First-principles data

r2SCAN meta-GGA predicts that NiSi (Pnma) (MnP prototype, b < a < c setting, uniaxial deformation normal to the (001) plane, in-plane lattice fixed) (remark: the structure may change to another form before the highest stress; past the first instability in r2SCAN) has a stiffness of the softest long-wavelength acoustic wave (at 21% tensile strain) of -64.8 GPa and a stiffness of the softest long-wavelength acoustic wave (at 30% tensile strain) of 21.1 GPa.
rev-vdW-DF2 gives Ta in place of one Co atom in the top plane of the ferromagnetic Co(0001) surface a height of Ta above the clean surface's top atoms of 0.16 Å, a displacement of Ta from the lattice site of 0.16 Å, a distance from Ta to the nearest Co of 2.53 Å, a Bader charge of Ta of 0.92 e, a change in the slab's magnetic moment of -5.1 μB and a largest displacement of a host atom of 0.05 Å.
r2SCAN+rVV10 gives a C atom (in C2H5Zn; bonded to 2 H, C and Zn) of reacted ZnEt2 (split into C2H5Zn (on Ru) and C2H5 (on Ru)) on (2×2)-O/Ru(0001) (0.25 ML, hcp hollow) (surface concentration Γ = 0.57 nm⁻²) (remark: other products may be lower) a bond length C-H of 1.09 Å, a bond length C-C of 1.53 Å, a bond length C-Zn of 1.95 Å and a height above the adsorbate-free surface's top heavy atom of 2.8 Å.
HSE06 ΔSCF on r2SCAN+rVV10 geometries predicts that an Al atom (in C2H6Al; bonded to 2 C, and to 2 O of the surface) of the adsorbed product of the step O-H* + AlMe3 → O-AlMe2* + CH4 on Ge(100)-(2×1), with one OH and one H on each dimer, and every OH on the same side of the row (coverage 0.78 per nm²) (remark: not checked against measurements; the product may have lower forms) has a core-level Al 2p3/2 binding-energy shift (relative to Al bonded to 3 C in gaseous AlMe3) of -2.04 eV.
rev-vdW-DF2 gives the band of the skeletal bend at Si bonded to C, two N and O (mixed with the skeletal bend at N bonded to two C and Si; 2 modes per cell) at the reacting site after the step O-H* + SiMe2(NMe2)2 → O-SiMe(NMe2)2* + CH4 on amorphous SiO2 with a surface OH density of 4.1 nm⁻² (A_cell = 1.5 nm²) (remark: such values missed their lab check in r2SCAN+rVV10; one small patch, and a learned potential made the glass; the product may have lower forms) a harmonic wavenumber (intensity-weighted mean) of 422 cm-1.
HSE06 hybrid DFT predicts that the P-C pair (P_Si–C_N) in sinoite (Si2N2O) (charge -1, spin 1/2, about C1 symmetry, nucleus: Si with 1 O at 1.63 Å and 3 N at 1.71 to 1.74 Å, 3.0 Å from the atom with the most spin) (remark: this charge is never the stable one) has a net spin on the atom (in its Voronoi cell) of 0.012 electrons, a net s spin on the atom (in its PAW sphere) of 0.003 electrons, a net p spin on the atom (in its PAW sphere) of 0.005 electrons and a net d spin on the atom (in its PAW sphere) of 0.001 electrons.
rev-vdW-DF2 predicts that the transition state for diffusion of P into the Si-terminated CoSi2(111) surface (2.0 P atoms/nm², between its most stable site up to 2.58 Å deep and that 2.58 to 5.16 Å deep) (remark: a whole plane shifted sideways, so it may depend on the slab's size; the saddle leads to a state with a displaced host atom) has a height of P above the clean surface's top atoms of -3.36 Å, a distance from P to the nearest Co of 2.08 Å, a distance from P to the nearest Si of 2.09 Å and a Bader charge of P of -1.17 e.
HSE06 ΔSCF on r2SCAN geometries predicts that a Zn atom (neighbours O at 1.96, 2.00 and 2.14 Å; H at 1.63 Å; nearest metal Ga at 2.86 Å; 1.63 Å from the defect) at an O vacancy holding one H (charge +1; as H on metal; the missing O was bonded to 2 Ga and 2 Zn; nearest metals Zn at 1.9 Å, Ga at 1.9 Å, Zn at 2.4 Å, Ga at 2.4 Å and Zn at 3.4 Å) in amorphous Ga-Zn-O with Ga:Zn = 2:1 (remark: not checked against measurements; a learned potential made the glass; without the cell's charged background, about 0.2 eV higher per unit of positive charge) has a core-level Zn 2p binding-energy shift (relative to its element's mean in the defect-free film) of 0.53 eV.
PBE0-D3(BJ)//ωB97X-D3(BJ) predicts that the gas-phase dissociation La(allyl)3 → La(allyl)2 + allyl (remark: not checked against measurements) has a bond dissociation energy at 0 K of 2.86 eV.
r2SCAN+rVV10 predicts that the band of the rock of SiH2 bonded to C and Ge (mixed with the rock of CH3 bonded to Si; one mode per cell) at the reacting site after the step SiH3CH3(g) → SiH2CH3* + H* (at two bonded surface atoms (bare Ge and bare Ge)) on otherwise H-covered Si(110) (1.3 nm² cell) (remark: not checked against measurements; the product may have lower forms) has an infrared intensity (per cell, field normal to the surface) of 0.2 km/mol.
HSE06 (relaxed in HSE06) + transition-state theory with r2SCAN prefactors predicts that a-In-Hf-Zn-O (In:Hf:Zn = 3:1:2) containing an H_i defect (site-averaged) (remark: a learned potential made the glass; not checked against measurements; in r2SCAN it would probably ionise first at some sites) has a log10 of the lowest-barrier hop's rate per second (charge -1, H moves among the metals, at 100 °C) of 0.4, a log10 of the lowest-barrier hop's rate per second (charge -1, H moves among the metals, at 250 °C) of 4.0 and a log10 of the lowest-barrier hop's rate per second (charge -1, H moves among the metals, at 400 °C) of 6.0.
r2SCAN+rVV10 predicts that monoclinic (P21/c) Hf0.5Zr0.5O2 with Y on 6.25% of the cation sites and P on 6.25% of the cation sites (stress-free, one quasi-random Hf14Zr14Y2P2O64 cell) has a density of 7.410 g/cm³ and an effective polar phonon frequency of 343 cm-1.
rev-vdW-DF2 predicts that CH3C(O)CC(CH3)O on Al/Rh-terminated RhAl(110) with 5.9 preadsorbed O atoms/nm² (lateral cell area: 1.01 nm²) (remark: the surface itself rearranges) has a shortest bond from adsorbate O to surface Al of 1.82 Å, a shortest bond from adsorbate C to surface Rh of 2.19 Å, a longest C-C bond length within the adsorbate of 1.50 Å and a longest C-O bond length within the adsorbate of 1.31 Å.
LAK on r2SCAN geometries predicts that a Zn atom (bonded to 4 O; 3.69 Å from the defect) at interstitial H (charge -1; as a hydroxyl; nearest metals Zn at 2.5 Å, Zn at 2.6 Å, Zn at 2.6 Å, Ga at 2.7 Å and In at 2.7 Å) in non-crystalline In–Ga–Zn oxide with [In]:[Ga]:[Zn] = 2:1:3 (remark: such values missed their lab check; a learned potential made the glass; it may ionize in a larger cell; metals trap two of the electrons, and in HSE06 such forms are almost never as stable as charge +1) has a quadrupole coupling C_Q of ⁶⁷Zn of 12.8 MHz.
r2SCAN meta-GGA predicts that an O atom (bonded to 1 In and 2 Ga; 2.55 Å from the defect) at interstitial H (charge -1; as H on metal; nearest metals Ga at 1.5 Å, Ga at 2.3 Å, Ga at 2.9 Å, Ga at 3.3 Å and In at 3.4 Å) in amorphous In-Ga-O with In:Ga = 1:5 (remark: such values missed their lab check; a learned potential made the glass; usually not the lowest form at this charge) has a quadrupole coupling C_Q of ¹⁷O of 4.90 MHz and a field-gradient asymmetry η of 0.41.
r2SCAN ΔSCF on r2SCAN+rVV10 geometries gives a surface Mo atom (bonded to 10 Mo, and to C, O and S of the adsorbate; 0.1 Å above the adsorbate-free surface's top heavy atom) beside intact adsorbed COS on adsorbate-free Mo(110) (surface concentration Γ = 0.89 nm⁻²) (remark: its lab check passed, but had no case like this; partly dissociated, with a bond stretched by over 18%; at best metastable, as a reacted form is lower) a core-level Mo 3d5/2 binding energy (from the Fermi level, calibrated to one measured line) of 227.87 eV, a core-level Mo 3d5/2 binding-energy shift (relative to the substrate's own line) of -0.03 eV, an initial-state part of the Mo 3d5/2 shift (relative to the substrate's own line) of 0.03 eV and a final-state (screening) part of the Mo 3d5/2 shift (relative to the substrate's own line) of -0.06 eV.
DD-r2SCAN gives the vacancy-B pair (V_C–B_C) in cubic diamond (C) (spin magnetic moments of 1 and 0 μB in charge states -2 and -3, respectively) (remark: the pair isn't bound at some charges; an unsure charge correction) a mass-weighted displacement ΔQ between the charge states (-2/-3) of 0.63 amu^½ Å and a largest displacement of an atom between the charge states (-2/-3) of 0.13 Å.
r2SCAN ΔSCF gives Ni on Mg's site in MgO (Fm-3m) (charge +2, atom: Mg with 6 O at 2.04 to 2.35 Å, 4.3 Å from the defect) (remark: such values missed their lab check, which had only other elements; the frozen core may make Mg's shifts 10 to 20% too large) a core-level Mg 2p binding-energy shift (relative to the perfect crystal) of 0.79 eV, an initial-state part of the Mg 2p shift (relative to the perfect crystal) of 0.82 eV and a final-state (screening) part of the Mg 2p shift (relative to the perfect crystal) of -0.03 eV.
DD-PBE0 on HSE06 geometries gives the W-Sc pair (W_Hf–Sc_Hf) in m-HfO2 (charge 0, spin 1/2, about C1 symmetry, nucleus: O with 1 W at 2.13 Å and 3 Hf at 2.17 to 2.28 Å, 2.13 Å from the atom with the most spin) an isotropic ¹⁷O hyperfine coupling a of -0.47 MHz, an axial ¹⁷O hyperfine coupling b (A∥ = a + 2b) of -5.11 MHz, a quadrupole coupling eQVzz/h of ¹⁷O of -2.43 MHz and a net spin on the atom (in its Voronoi cell) of 0.039 electrons.
rev-vdW-DF2 gives ClF3/Ni(111), clean surface (coverage 1.20 per nm², reacted: split into Cl (on Ni) and 3 × F (on Ni), 3 Cl-F bonds opened) (remark: the same calculation in r2SCAN+rVV10 missed its lab check) a reactive adsorption energy from the gas (negative if exothermic) of -8.47 eV.
r2SCAN meta-GGA gives (111) cleavage with Al replacing Cu atoms at the fracture plane in Cu (Fm-3m) (aluminum sheet concentration 18.09/nm², equivalent to 1 in each primitive planar cell, neutral supercell, to be split at an interlayer distance of 2.06 Å, Al in the still intact crystal) a Bader charge of Al of 0.66 e, a shortest Al-Al distance of 2.527 Å and an expansion normal to the sheet of 0.14 Å.
PBEsol on r2SCAN geometries gives Mn diffusion via vacancies in TaB2 (P6/mmm) (substituting for Ta, as a complex with a vacant Ta site) a magnetic moment of Mn (at the transition state) of 1.06 μB.
PW6B95-D3(BJ)//ωB97X-D3(BJ) gives the gas-phase ligand exchange AlH(CH3)2 + Al(N(CH3)2)3 → AlH(N(CH3)2)(CH3) + Al(N(CH3)2)2(CH3) (remark: not checked against measurements) a reaction enthalpy at 298 K of -18.9 kJ/mol.
RPBE//r2SCAN+rVV10 gives the reaction O-H* + Ge(OEt)4 → O-Ge(OEt)3* + EtOH (first ligand exchange) on hydroxylated α-Al2O3(0001) slab carrying 15.3 bridging OH groups per square nanometre (lateral cell size 1.37 nm²) (remark: not checked against measurements) an adsorption energy before reaction (negative if bound) of 1.01 eV, a reaction energy (from the separated reactants to the separated products) of 0.41 eV, a reaction energy (from the separated reactants to the separated products, at the best site found) of 0.27 eV, a reaction energy (from the separated reactants to the adsorbed products, before desorption) of 0.43 eV and a desorption energy of the gaseous product of -0.02 eV.